PBEsol on HSE06 bands + spin-orbit coupling run on rock-salt calcium monoselenide (Fm3̄m, #225), +0.75% strain applied along the [001] axis finished: electron mobility at 300 K (mean over directions) = 72.78 cm²/(V s), electron mobility at 300 K (along the stress) = 73.77 cm²/(V s), electron mobility at 300 K (across the stress, on average) = 72.28 cm²/(V s), hole mobility at 300 K (mean over directions) = 42.78 cm²/(V s), hole mobility at 300 K (along the stress) = 41.06 cm²/(V s), hole mobility at 300 K (across the stress, on average) = 43.65 cm²/(V s)